DFT results

GaInO3 in Cm by MACE-MPA-0 (machine-learned potential) -> formation energy -1.78 eV/atom